| crystal | case | functional | remark | result |
|---|---|---|---|---|
| O_3≡Si• center near the Si(001)/nitrided SiO2 interface | depth 5.9 Å in a-SiO2 from interface 1, Fermi level at the Si valence-band maximum, referenced to H2 molecules | DFT-r2SCAN | one site in one model; not checked against measurements | formation energy in charge state +1, referenced to the H-passivated site 1.97 eV; formation energy in charge state 0, referenced to the H-passivated site 1.77 eV; formation energy in charge state -1, referenced to the H-passivated site 3.31 eV |
| amorphous SiO2 with 4.1×10¹⁴ OH/cm² | reaction Ru(tmm)(CO)3 → Ru(tmm)(CO)2* + CO (Ru(tmm)(CO)3 = tricarbonyl(trimethylenemethane)ruthenium) at a full inhibitor layer of (3-aminopropyl)triethoxysilane (bound by APTES + H* → SiC7H18NO2* + C2H6O; 1.4 per nm²), slab cell with a surface area of 1.45 nm² | rev-vdW-DF2//r2SCAN+rVV10 | not checked against measurements; one patch of a glass that a learned potential made; other bonds change too; the slab has a lower form | reaction energy to the adsorbed products, relative to the separated reactants 1.24 eV; ΔE_r for non-interacting reactants going to non-interacting products 1.34 eV |
| dimerized (100) face of Si0.5Ge0.5 (2×1 reconstruction, every dimer atom singly H-terminated) | reaction Ge-H* + BCl3 → Ge-Cl* + BHCl2, surface cell area 1.22 nm², p = 10 Pa | transition-state theory on HSE06-D3(BJ)//r2SCAN+rVV10 | r2SCAN+rVV10 missed its lab check on sticking probabilities; one random arrangement of the alloy | log10(net TOF / s⁻¹) at 150 °C, without competing reactions -1.4; log10(net TOF / s⁻¹) at 250 °C, without competing reactions -1.1; log10(net TOF / s⁻¹) at 350 °C, without competing reactions -0.8; log10(net TOF / s⁻¹) at 450 °C, without competing reactions -0.6 |
| the reaction RuH(PF3)4* → RuH(PF3)3* + PF3* on Al-terminated RuAl(100) | - | optB88-vdW//rev-vdW-DF2 | the same calculation in rev-vdW-DF2 missed its lab check | barrier height from the adsorbed reactant to the transition state 1.03 eV |